Crystal	Case	Theory	Remark	Result
gaseous SiF(OMe)3	name: fluorotrimethoxysilane	G0W0@ωB97X-D3(BJ)//ωB97X-D3(BJ)	not checked against measurements	EB of occupied level 12 (numbered from the HOMO, degenerate levels grouped) 22.7 eV; EB of occupied level 13 (numbered from the HOMO, degenerate levels grouped) 23.2 eV; EB of occupied level 14 (numbered from the HOMO, degenerate levels grouped) 31.4 eV; EB of occupied level 15 (numbered from the HOMO, degenerate levels grouped) 32.1 eV; EB of occupied level 16 (numbered from the HOMO, degenerate levels grouped) 37.0 eV
gaseous C5F12	name: perfluoropentane	G0W0@ωB97X-D3(BJ)//ωB97X-D3(BJ)	not checked against measurements	EB of occupied level 12 (numbered from the HOMO, degenerate levels grouped) 20.3 eV; EB of occupied level 13 (numbered from the HOMO, degenerate levels grouped) 20.7 eV; EB of occupied level 14 (numbered from the HOMO, degenerate levels grouped) 21.5 eV; EB of occupied level 15 (numbered from the HOMO, degenerate levels grouped) 21.9 eV; EB of occupied level 16 (numbered from the HOMO, degenerate levels grouped) 23.1 eV; EB of occupied level 17 (numbered from the HOMO, degenerate levels grouped) 23.8 eV